First-principles data

Formula	Symmetry	System	Method	Result
tetragonal WNi₈	#139	uniaxial [100] strain of -2.4%	PET-OMat-S (machine-learned potential)	energy relative to the unstrained cell 5.752 meV/atom; uniaxial stress, positive in tension -7.121 GPa
CaMnCl6	R-3	-	PBEsol+U+SOC	largest spin moment on one atom 3.376 μB; largest orbital moment on one atom, in size 0.001 μB